Crystal; Space group; Case; Functional; Result
tetragonal TiTaCu; P4/nmm, #129; at 6 GPa; PBEsol; lowest optical-branch frequency at the BZ center (negative for an imaginary mode) 103.5 cm⁻¹
orthorhombic Ag2GeSe2Te; Imm2, #44; -; PET-OMAD-S (machine-learned potential); formation energy -0.10 eV per atom
tetragonal KNbO3; -; +2% uniaxial strain along [001], other dimensions held; HSE06; lowest optical-branch frequency at the BZ center (negative for an imaginary mode) -100.9 cm⁻¹
cubic ScZrAl4; F-43m, #216; -; PET-OMat-S (machine-learned potential); lowest optical-branch frequency at the BZ center (negative for an imaginary mode) 161.0 cm⁻¹